Computed values

DFT (LDA) gives perovskite CaTiO₃ with 7 Ti replaced by Hf in a supercell of 8 formula units (one quasi-random cell, stress-free, space group P-1, pseudocubic axes a ≤ b ≤ c) (remark: the same calculation in r2SCAN+rVV10 missed its lab check) a wavenumber of the soft transverse optical phonon polarised along c of 188 cm-1, a fraction of the b-axis ionic permittivity due to the soft mode of 0.10 and a soft-mode fraction of the ionic dielectric tensor component ε_ion,cc of 0.09.